With r²SCAN+rVV10, we obtain for a free-standing (001) film of 6 cation layers cut from non-polar orthorhombic (Pbcn) Hf0.5Zr0.5O2 (indexed on a 5.0 × 5.7 × 5.2 Å cell, Hf and Zr in alternate planes, with 2 H2O taken up on each face per 28 Å² cell) (remark: not checked against measurements) a ΔE vs. bulk m-phase (P21/c) and free H2O at 0 K of 70.0 meV per cation and a parent-crystal ΔE vs. bulk monoclinic (P21/c) of 131.8 meV per cation.
With r²SCAN on r²SCAN+rVV10 geometries, we obtain for a free-standing HfO2 slab (parent phase: antipolar orthorhombic Pbca, orientation: (100), cation layers: 6) (indexed on a 10.0 × 5.2 × 5.0 Å cell, with 1 H2O taken up on each face per 26 Å² cell) (remark: not checked against measurements) a ΔE vs. bulk m-phase (P21/c) and free H2O at 0 K of 290.4 meV per cation and a parent-crystal ΔE vs. bulk monoclinic (P21/c) of 44.1 meV per cation.
Calculations on an M-phase (P21/c) ZrO2 (001) film with 8 layers of metal ions and vacuum on both sides (with 2 H2O taken up on each face per 27 Å² cell) with r²SCAN+rVV10 (remark: not checked against measurements) yield a ΔE vs. bulk m-phase (P21/c) and free H2O at 0 K of -10.9 meV per cation.